Computed values

With HSE06, we obtain for CrAl₃ (space group I4/mmm) a calculated band gap of 0.00 eV.

With r2SCAN+rVV10, we obtain for Y₈GeTe₃Se₃ (space group R3̄m) a formation energy of -1.60 eV/atom.

Calculations on CeY₂UO₈ (space group Pmmm) with r²SCAN yield a formation energy of -3.73 eV/atom.

Calculations on Ni3CuAl4 (space group P4/mmm) with r²SCAN yield a wavelength (dip in reflectance) of 670 nm and a reflectance (dip in reflectance) of 36 %.

With HSE06, we obtain for Nb₃SI₃Br₄ (space group P3m1) a calculated least direct gap of 1.52 eV, a calculated band gap with spin-orbit coupling of 1.37 eV and a calculated least direct gap with spin-orbit coupling of 1.37 eV.

Calculations on Mn2Fe2IrPtAl2 (space group P-4m2) with r²SCAN yield a formation energy of -0.48 eV/atom.

Calculations on BaPd₂Bi₂ (space group P2₁/m) with HSE06 yield a calculated band gap with spin-orbit coupling of 0.00 eV.

With r²SCAN, we obtain for CaH₂P₂O₇ (space group C2/c) an electron effective mass of 0.54 m_e.